Simulation summary

Within RPBE ΔSCF on r²SCAN+rVV10 geometries, a C atom (bonded to 3 H and N; one of 4 alike) of intact adsorbed Hf(NEtMe)4 on clean (100)-oriented TiN surface (coverage 0.56 × 10¹⁴ cm⁻²) (remark: not checked against measurements; the hole is probably overscreened in this small cell) is found to have a core-level C 1s binding-energy shift (relative to C bonded to 3 H and N in gaseous Hf(NEtMe)4, a mean over 4 such atoms, after adding the adsorbate-free surface's work function) of -1.63 eV. Within r²SCAN ΔSCF on r²SCAN+rVV10 geometries, a C atom (in C3H10NOSn; bonded to 3 H and Sn) of the adsorbed product of the step O-SnMe(NMe2)2* + H2O → O-SnMe(NMe2)(OH)* + HNMe2 (earlier: SnMe(NMe2)3 binds at O-H and loses NMe2 as HNMe2) on hydroxylated wurtzite ZnO(0001) (5.6 bridging OH/nm²) (coverage 0.92 × 10¹⁴ cm⁻²) (remark: not checked against measurements; the slab has an unscreened polarization field; the product may have lower forms) is found to have a core-level C 1s binding-energy shift (relative to C bonded to 3 H and Sn in gaseous SnMe(NMe2)3) of -2.18 eV, an initial-state part of the C 1s shift (relative to C bonded to 3 H and Sn in gaseous SnMe(NMe2)3) of -1.28 eV and a final-state (screening) part of the C 1s shift (relative to C bonded to 3 H and Sn in gaseous SnMe(NMe2)3) of -0.90 eV. A C atom (in C6H16NSi; bonded to H, N and 2 C; one of 2 alike) of the adsorbed product of the step SiH3* → SiH2* + H* (earlier: SiH3(NiPr2) dissociates at its bond to NiPr2) on bare α-Al2O3(0001) (coverage 0.73 per nm²) was studied in PBEsol ΔSCF on r²SCAN+rVV10 geometries (remark: not checked against measurements; the product may have lower forms), where its core-level C 1s binding-energy shift (relative to C bonded to H, N and 2 C in gaseous SiH3(NiPr2)) equals -1.12 eV. Within HSE06 ΔSCF on r²SCAN+rVV10 geometries, a C atom (bonded to 3 H and C; one of 2 alike) of intact adsorbed acetylacetone (enol) on clean m-ZrO2(-111) (coverage 0.75 × 10¹⁴ cm⁻²) (remark: not checked against measurements; at best metastable, as a reacted form is lower) is found to have a carbon 1s core-level shift relative to C bonded to 3 H and C in acetylacetone vapour, averaged over 2 such atoms of -1.24 eV. Within r²SCAN ΔSCF on r²SCAN+rVV10 geometries, a C atom (bonded to 3 H and C; one of 3 alike) of intact adsorbed tBuOH on bare Mo(110) (coverage 0.89 per nm²) (remark: not checked against measurements) is found to have a core-level C 1s binding-energy shift (relative to C bonded to 3 H and C in gaseous tBuOH, after adding the adsorbate-free surface's work function) of -0.91 eV, an initial-state part of the C 1s shift (relative to C bonded to 3 H and C in gaseous tBuOH, after adding the adsorbate-free surface's work function) of 1.65 eV and a final-state (screening) part of the C 1s shift (relative to C bonded to 3 H and C in gaseous tBuOH, after adding the adsorbate-free surface's work function) of -2.56 eV. A C atom (bonded to 2 H, C and Ga; one of 2 alike) of intact adsorbed GaEt3 on clean, distorted cubic TaN(100) surface (coverage 0.65 × 10¹⁴ cm⁻²) was studied in r²SCAN ΔSCF on r²SCAN+rVV10 geometries (remark: not checked against measurements; the thin slab distorts; the surface is metastable, as it has a lower form; the slab is probably too thin, so it may be 0.4 eV off; the hole is probably overscreened in this small cell), where its core-level C 1s binding-energy shift (relative to C bonded to 2 H, C and Ga in gaseous GaEt3, after adding the adsorbate-free surface's work function) equals -1.46 eV and its final-state (screening) part of the C 1s shift (relative to C bonded to 2 H, C and Ga in gaseous GaEt3, after adding the adsorbate-free surface's work function) equals -1.62 eV. Within HSE06 ΔSCF on r²SCAN+rVV10 geometries, a C atom (in C7H11HfN; bonded to H, 2 C and Hf; one of 5 alike) of the adsorbed product of the step O-Hf(C5H5)(NMe2)2* + H → O-Hf(C5H5)(NMe2)* + HNMe2 (earlier: HfCp(NMe2)3 binds at O-H and loses NMe2 as HNMe2) on α-cristobalite SiO2(101) surface with 4.9 single silanol groups per nm² (coverage 0.61 × 10¹⁴ cm⁻²) (remark: not checked against measurements; the product may have lower forms) is found to have a C 1s core-level shift (CLS) referenced to the C atom with H, 2 C and Hf neighbors in an isolated HfCp(NMe2)3 molecule of -0.29 eV. A C atom (bonded to 2 H and 2 C; one of 2 alike) of intact adsorbed Ru(EtCp)2 on bare Pd(111) (coverage 0.95 per nm²) was studied in r²SCAN ΔSCF on r²SCAN+rVV10 geometries (remark: not checked against measurements; partly dissociated, with a bond stretched by over 18%), where its core-level C 1s binding-energy shift (relative to C bonded to 2 H and 2 C in gaseous Ru(EtCp)2, after adding the adsorbate-free surface's work function) equals -0.59 eV, its initial-state part of the C 1s shift (relative to C bonded to 2 H and 2 C in gaseous Ru(EtCp)2, after adding the adsorbate-free surface's work function) equals 1.59 eV and its final-state (screening) part of the C 1s shift (relative to C bonded to 2 H and 2 C in gaseous Ru(EtCp)2, after adding the adsorbate-free surface's work function) equals -2.18 eV.